{"formula": "TiRe3Pd10Cu2", "sg": "Pmmm, no. 47", "xc": "PBEsol+DMFT", "largest long-lived d-shell local moment in the paramagnetic state [Bohr magnetons]": 0.403, "max. instantaneous d moment [Bohr magnetons]": 1.627, "ratio of the quasiparticle effective mass to the band mass": 1.060}
{"formula": "Co2AuTe4", "sg": "I41/amd, no. 141", "xc": "PBEsol+DMFT", "largest long-lived d-shell local moment in the paramagnetic state [Bohr magnetons]": 0.054, "max. instantaneous d moment [Bohr magnetons]": 1.321}
{"formula": "MnRh2Pd6", "sg": "C2/m, no. 12", "xc": "PBEsol+DMFT", "remark": "not the ground state", "largest long-lived d-shell local moment in the paramagnetic state [Bohr magnetons]": 4.028, "max. instantaneous d moment [Bohr magnetons]": 4.119}
{"formula": "Cr2PdTe6", "sg": "P-31m, no. 162", "case": "ultrathin sheet, 1-layer slab", "xc": "PBEsol+DMFT", "largest long-lived d-shell local moment in the paramagnetic state [Bohr magnetons]": 3.159, "max. instantaneous d moment [Bohr magnetons]": 3.409}
{"formula": "Mn2Fe3Al4", "sg": "P-3m1", "case": "(10-10) surface, 3.5 Å film", "xc": "PBEsol+DMFT", "largest long-lived d-shell local moment in the paramagnetic state [Bohr magnetons]": 3.501, "max. instantaneous d moment [Bohr magnetons]": 3.634}
{"formula": "Sc6Fe3Zn3BC2", "sg": "C2/m, no. 12", "xc": "PBEsol+DMFT", "largest long-lived d-shell local moment in the paramagnetic state [Bohr magnetons]": 0.299, "max. instantaneous d moment [Bohr magnetons]": 1.792, "ratio of the quasiparticle effective mass to the band mass": 1.260}
{"formula": "LiRhGa2", "sg": "Fm-3m, no. 225", "case": "neutral Rh vacancy, calculated in a cell of 64 atoms", "xc": "PBEsol+DMFT", "largest long-lived d-shell local moment in the paramagnetic state [Bohr magnetons]": 0.045, "max. instantaneous d moment [Bohr magnetons]": 1.137}
{"formula": "FeRhS4", "sg": "P21/c", "case": "(001) surface, 11.0 Å film", "xc": "PBEsol+DMFT", "largest long-lived d-shell local moment in the paramagnetic state [Bohr magnetons]": 0.876, "max. instantaneous d moment [Bohr magnetons]": 1.715, "ratio of the quasiparticle effective mass to the band mass": 2.139}
{"formula": "Ba2MgRuO6", "sg": "Fm-3m, no. 225", "case": "Mn at the Ru position, site fraction 1/4", "xc": "PBEsol+DMFT", "remark": "not the ground state", "largest long-lived d-shell local moment in the paramagnetic state [Bohr magnetons]": 2.854, "max. instantaneous d moment [Bohr magnetons]": 3.116}
{"formula": "HfCrAl6", "sg": "P4/mmm", "case": "Mo substituting for Cr, 1 in 4", "xc": "PBEsol+DMFT", "largest long-lived d-shell local moment in the paramagnetic state [Bohr magnetons]": 2.290, "max. instantaneous d moment [Bohr magnetons]": 2.848}
{"formula": "Co3Pt13", "sg": "Amm2, no. 38", "case": "neutral Co vacancy (next to 2 Co and 10 Pt), calculated in a cell of 32 atoms", "xc": "PBEsol+DMFT", "largest long-lived d-shell local moment in the paramagnetic state [Bohr magnetons]": 1.860, "max. instantaneous d moment [Bohr magnetons]": 2.014}
{"formula": "HfCo2B2", "sg": "I4/mmm, no. 139", "case": "C at the B position, site fraction 1/10", "xc": "PBEsol+DMFT", "largest long-lived d-shell local moment in the paramagnetic state [Bohr magnetons]": 0.081, "max. instantaneous d moment [Bohr magnetons]": 1.428}
{"formula": "wolframite-type NiMoO4", "sg": "P2/c", "xc": "PBEsol+DMFT", "largest long-lived d-shell local moment in the paramagnetic state [Bohr magnetons]": 1.779, "max. instantaneous d moment [Bohr magnetons]": 1.849}
{"formula": "MnIr2Ni6", "sg": "P-1, no. 2", "case": "(100) face, 8.6 Å thin film", "xc": "PBEsol+DMFT", "remark": "not the ground state", "largest long-lived d-shell local moment in the paramagnetic state [Bohr magnetons]": 3.664, "max. instantaneous d moment [Bohr magnetons]": 3.811}
{"formula": "kagome iron monogermanide", "case": "(10-11) face, 4.8 Å thin film", "xc": "PBEsol+DMFT", "largest long-lived d-shell local moment in the paramagnetic state [Bohr magnetons]": 1.394, "max. instantaneous d moment [Bohr magnetons]": 2.131, "ratio of the quasiparticle effective mass to the band mass": 3.058}
{"formula": "Sr3MnN3", "sg": "P63/m, no. 176", "case": "(0001) face, 5.2 Å thin film", "xc": "PBEsol+DMFT", "largest long-lived d-shell local moment in the paramagnetic state [Bohr magnetons]": 1.267, "max. instantaneous d moment [Bohr magnetons]": 2.080, "ratio of the quasiparticle effective mass to the band mass": 1.965}